## tetragonal YMg3Rh4 (P4/mmm, No. 123)
r2SCAN meta-GGA results
computed band gap: 0.00 eV